DFT results

With r²SCAN+rVV10, we obtain for SnF4(001) [I4/mmm] with a PdTe2(0001) [P-3m1] overlayer a shortest distance across of 2.87 Å and an interface dipole of -2.14 eV.